Simulation summary

Q: What does r2SCAN meta-GGA give for Sr2Zn7 in R-3m?
A: The ε′(633 nm) is -13 and the imaginary part of the dielectric function at 633 nm is 15.

Q: What does r²SCAN+rVV10 give for SrNiSb in C2/m?
A: The reflectance at 450 nm is 34 %, the reflectance at 550 nm is 38 %, the reflectance at 633 nm is 43 % and the reflectance at 650 nm is 43 %.

Q: What does r2SCAN meta-GGA give for AlRh5Ca2P2 in P4/mbm?
A: The ε′(633 nm) is 1.2 and the imaginary part of the dielectric function at 633 nm is 17.

Q: What does r2SCAN meta-GGA give for La2NHTe in I-4m2?
A: The magnitude of CQ(N) is 0.092 MHz, the position of the highest-frequency peak in the nitrogen NQR spectrum is 0.069 MHz, the electric field gradient Vzz at H is 0.00 ×10²¹ V/m², the electric field gradient Vzz at Te is 3.89 ×10²¹ V/m² and the quadrupole asymmetry parameter for tellurium is 0.00.

Q: What does r²SCAN+U give for VSrF5 in C2/c?
A: The ratio of bulk modulus to shear modulus is 2.82, the vl is 5.49 km s⁻¹, the vt is 2.70 km s⁻¹, the average elastic wave velocity vm is 3.03 km s⁻¹, the θ_Debye is 357 K and the κph,min is 0.95 W/(m·K).

Q: What does r2SCAN meta-GGA give for La3Ge2S8Cl in C2/c?
A: The magnitude of CQ(Cl) is 10.3 MHz and the position of the highest-frequency peak in the chlorine NQR spectrum is 5.16 MHz.

Q: What does r2SCAN meta-GGA give for BaSmCuO5B in P4bm?
A: The total moment (4f moments not included) is 0.00 μB per formula unit.

Q: What does r2SCAN meta-GGA give for TcPbF6 in C2/m?
A: The largest on-site spin moment (sphere-integrated) is 1.74 μB.

Task: estimate the r2SCAN meta-GGA result for Ga2RuNiLa in I-4m2.
Answer: shear modulus μ 43.8 GPa, Young's modulus (Y) 115 GPa, negative ratio of transverse to axial strain 0.32, volumetric mass density 8.00 g/cc, bulk modulus 103 GPa and universal anisotropy factor AU 0.43

Task: estimate the HSE06 hybrid DFT result for OsScNa2O6 in C2/m.
Answer: calculated Eg 0.34 eV

Task: estimate the r²SCAN+rVV10 shifted to the HSE06 gap result for C15H17NO5S2 in P21.
Answer: long-wavelength limit of the optical refractive index n∞ 1.79, electronic dielectric constant 3.20, refractive index at 589 nm 1.85, Δn(λ → ∞) 0.284, birefringence (λ = 589 nm) 0.366 and reciprocal dispersive power 14

Q: What does r²SCAN+rVV10 give for Bi4ZnAu3Ba2 in P-4m2?
A: The Ba 5d partial density of states at the Fermi level per eV per Ba atom is 0.14, the Au 5d partial density of states at the Fermi level per eV per Au atom is 0.074, the Zn 3d partial density of states at the Fermi level per eV per Zn atom is 0.005, the Bi 6s partial density of states at the Fermi level per eV per Bi atom is 0.016 and the Bi 6p partial density of states at the Fermi level per eV per Bi atom is 0.32.